DFT results

amorphous oxide with a metal composition of In:Ga:Zn = 1:2:1, O atom (neighbours Ga at 1.82 Å (which has 4 O), Ga at 1.84 Å (5 O), Zn at 2.05 Å (5 O)), non-defective cell, melt-quench realization 3, spectrum broadened by 1 eV, photon energies calibrated using the experimental ZnO peak / r2SCAN with a full core hole (remark: not checked against measurements; a learned potential made the glass) / O K-edge absorption intensity at the top of peak 1 of 2 (as a cross section) 1.19 Mb / O K-edge XAS peak cross-section (peak 2 of 2) 0.86 Mb
trigonal Ta$_{2}$N (tantalum nitride) (P$\bar{3}$m1), random distribution of tantalum vacancies, 3.0 defects per 100 lattice sites, i.e. 5% of the Ta sublattice, static lattice, directionally averaged / LDA + Kubo-Greenwood on PBEsol geometries (remark: not checked against measurements) / residual (zero-temperature) resistivity 60.2 μΩ cm / specific residual resistivity of the defects ρ$_{0}$/c 20 μΩ cm per % of sites